DFT results

We ran hybrid DFT (HSE06) on Na replacing Ca (4-fold site) in calcium hafnium oxide in Cmcm (on 1 of 8 sublattice sites) (remark: doubtful: it includes the strain energy of another functional's geometry) and found that its substitutional energy is 5.71 eV.
We ran MACE-MPA-0 (machine-learned potential) on a neutral Ta vacancy in LaTa2N4 in Cmcm (42-atom cell, from the pure elements) and found that its defect formation enthalpy ΔHf is 4.21 eV.
When ScZrSnC in P-6m2 is calculated with DFT (PBEsol), the C33 is 223.4 GPa, the C44 is 74.56 GPa, the polycrystalline Poisson's ratio ν (Hill average) is 0.221, the aggregate compressional wave velocity VP is 6.024 km/s, the transverse sound velocity vt of the polycrystalline aggregate is 3.607 km/s and the elastic Debye temperature θD is 456.5 K.
When In4AlSb5 in I-4m2 is calculated with DFT (PBEsol) (remark: without LO-TO splitting), the ω_max(Γ) is 299 1/cm.
When the (110) facet of Mg5Zn in P4/mmm (film 6.7 angstroms in thickness) is calculated with rev-vdW-DF2, the E_vac − EF is 3.98 eV.
We ran Stillinger-Weber (force field) on HgZn4Se2S2Te in Pm and found that its volume per atom is 23.6 Å³/atom.
We ran DFT (PBEsol) on the (111) facet of pyrite-type rhodium(IV) oxide (film 8.3 angstroms in thickness) and found that its DOS near EF (about ±0.2 eV) is 0.750 states/eV per atom.
We ran r2SCAN+rVV10+SOC on Fr2AlSb2 in C2/c (remark: doubtful: the average over energy may be far from the value at the Fermi level itself, and can even change the other way) and found that its DOS near EF (about ±0.4 eV) is 0.691 states/eV per atom.
When S substituting for Te in AgInTe2 in I-42d (1 in 16) is calculated with hybrid DFT (HSE06) (remark: doubtful: it includes the strain energy of another functional's geometry), the substitutional energy is -0.05 eV.
When HgAl4Sb4Te in Cm is calculated with hybrid DFT (HSE06), the computed band gap Eg is 1.54 eV.
When Zr8N2O in C2/m is calculated with DFT (r2SCAN), the cell parameter a is 10.29 Å, the unit cell dimension b is 7.686 Å, the lattice parameter c is 4.879 Å, the mass per unit volume is 6.658 g/cc, the mean distance to the closest neighbouring atom is 2.213 Å and the angle β between the conventional lattice vectors a and c is 91.24 °.
When the (001) facet of Pd3AuCu in C2/c (film 4.5 angstroms in thickness) is calculated with EAM (force field), the E_surf is 1.40 J/m2.
When D019 Mn3Ge is calculated with DFT (r2SCAN), the DOS near EF (about ±0.4 eV) is 0.708 states/eV per atom, the spin polarisation near the Fermi level is -30.12 % and the highest spin moment of any atom is 3.504 μB. Measurements on it find an ordered moment of 2.4 μB (D0_19, for Mn, 77 K, composition Mn3.4Ge).
We ran PET-MAD-S 1.6 (machine-learned potential) on IrRhGe4 in I41/amd and found that its lowest optical-branch frequency at the BZ center (negative for an imaginary mode) is 71.43 1/cm.
When the (100) facet of Ti4MoN4 in I4/m (film 6.6 angstroms in thickness) is calculated with PET-MAD-S 1.6 (machine-learned potential), the E_surf is 2.55 J/m2.
When Ni2AuCu in P4mm is calculated with MACE-MPA-0 (machine-learned potential), the lowest optical-branch frequency at the BZ center (negative for an imaginary mode) is 87.29 1/cm.
When Al replacing B in orthorhombic ruthenium diboride (on 1 of 16 sublattice sites) is calculated with DFT (PBEsol), the DOS near EF (about ±0.4 eV) is 0.272 states/eV per atom.
We ran DFT (r2SCAN) on La3Y2LuO9 in P3m1 and found that its cell parameter a is 3.792 Å and its lattice parameter c is 17.86 Å.
We ran PET-OMat-S (machine-learned potential) on Zr replacing In in ZnInAlTe4 in I-4 (on 1 of 5 sublattice sites) and found that its substitutional energy is -0.15 eV.
We ran SG4 on Ga substituting for Si (site 3 of 5) in Sn6GeSi5 in Pm (1 in 10) and found that its DOS near EF (about ±0.4 eV) is 0.166 states/eV per atom.
When Ta substituting for Ti in L12 TiAl3 in Pm-3m (1 in 8) is calculated with hybrid DFT (HSE06), the DOS near EF (about ±0.4 eV) is 0.449 states/eV per atom.
We ran DFT (LDA) on the (11-20) facet of ScCuOS in R-3m (film 7.2 angstroms in thickness) and found that its EA is 4.16 eV.
We ran DFT (r2SCAN) on the (100) facet of NaAgN2O4 in Fdd2 (film 3.8 angstroms in thickness) and found that its ionization energy is 5.94 eV.
We ran DFT (LDA) on a neutral Cu vacancy (site 1 of 5) in Cu5Si in Cm (36-atom cell) and found that its DOS near EF (about ±0.4 eV) is 0.301 states/eV per atom.